{"formula": "zinc-blende GaN", "sg": "F-43m", "case": "+1.5% uniaxial strain along [111]", "xc": "PBE", "energy relative to the unstrained cell [meV/atom]": 2.716, "uniaxial stress, positive in tension [GPa]": 5.028}
{"formula": "Y3In2N5", "sg": "R-3m", "xc": "PBE", "volume [Å³/atom]": 14.0}
{"formula": "SnSiSSe3", "sg": "P3m1", "xc": "RPBE", "remark": "doubtful: so small a gap may close between the k-points", "theoretical band gap [eV]": 0.03}
{"formula": "VMoGe4", "sg": "Pmc21", "xc": "PET-OMat-S (machine-learned potential)", "remark": "without LO-TO splitting", "highest zone-center phonon frequency [cm-1]": 316}